Calculated properties

Within r2SCAN on HSE06 geometries, a pair made of Ga substituting for Al and Li substituting for Al (Ga_Al–Li_Al) in 2H-AlN (charge -1, spin 1/2, about Cs symmetry, nucleus: N with 3 Al at 1.82 to 1.84 Å and 1 Li at 1.95 Å, 3.36 Å from the atom with the most spin) is found to have an e²Qq/h (¹⁴N) of -0.57 MHz and an atomic spin population (Voronoi partitioning) of 0.031 electrons.
Within r2SCAN on HSE06 geometries, a pair made of C substituting for Si and Hf substituting for Si (C_Si–Hf_Si) in β-Si3N4 (space group P6_3/m, hexagonal) (charge -3, spin 1/2, about C1 symmetry, nucleus: N with 3 Si at 1.69 to 1.81 Å, 2.67 Å from the atom with the most spin) is found to have an e²Qq/h (¹⁴N) of -2.13 MHz and an atomic spin population (Voronoi partitioning) of 0.031 electrons.
Co substituting for B (Co_B) in c-BN (charge -1, spin 3/2, about Td symmetry, nucleus: N with 3 B at 1.50 Å and 1 Co at 1.82 Å, 1.82 Å from the atom with the most spin, mean of 4 alike) was studied in r2SCAN on HSE06 geometries, where its e²Qq/h (¹⁴N) equals -2.02 MHz and its atomic spin population (Voronoi partitioning) equals 0.107 electrons.